First-principles data

Q: What does HSE06 give for the Hf-C pair (Hf_Si–C_Si) in alpha-quartz SiO2 (remark: C_Si–Hf_Si can rearrange into a lower defect)?
A: The spin magnetic moment in the +1 charge state is 1 Bohr magnetons and the spin magnetic moment in the 0 charge state is 0 Bohr magnetons.

Task: estimate the DD-RSH-CAM result for Ca on Ti's site in anatase TiO2 in I41/amd.
Answer: zero-phonon line for electron capture in charge state -1 2.67 eV, lattice relaxation energy for electron capture by the -1 charge state 1.78 eV, average phonon energy for electron capture in charge state -1 55 meV, lower bound on the electron–phonon coupling strength (Huang–Rhys S) for electron capture at defect charge -1 32.6, classical barrier for nonradiative electron capture in the -1 charge state 0.11 eV and photoluminescence peak energy for radiative recombination of a conduction-band electron with the defect in charge state -1 0.89 eV

Task: estimate the HSE06 result for a Hf atom occupying an Al lattice site (Hf_Al) in corundum (Al2O3).
Answer: transition level ε(+1/0) measured from the VBM 6.77 eV, transition level ε(+1/0) measured down from the CBM 1.33 eV, transition level ε(0/-1) measured from the VBM 7.43 eV and transition level ε(0/-1) measured down from the CBM 0.67 eV

Task: estimate the r2SCAN+rVV10 with HSE06 band edges result for interstitial H in CdGaSbSe in R3m.
Answer: transition level ε(+1/-1) measured from the VBM 0.76 eV and transition level ε(+1/-1) measured down from the CBM 0.20 eV

Task: estimate the r2SCAN+U result for the (0001) surface of NiPtF6 in R-3 (ending in half a plane of Ni over 3 F).
Answer: surface energy per unit area 0.82 J/m^2

Q: What does r²SCAN give for the V3GaN (010) surface in Cmcm, No. 63 (Ga-terminated, with 2 V beneath)?
A: The outward shift δz of outer Ga atoms with respect to mid-slab is -0.01 Å.

Q: What does r²SCAN give for a neutral vacant Pd site (Va_Pd) in Pd4Si in Cmmm, No. 65 (Wyckoff 4i, x = 0, y = 0.36, z = 0, palladium-rich growth)?
A: The formation energy is 1.47 eV.

Task: estimate the r²SCAN result for the Ca2VN3 (010) surface in C2/c, No. 15 (terminated by 2 Ca, with 2 N beneath).
Answer: surface energy per unit area 0.95 J/m^2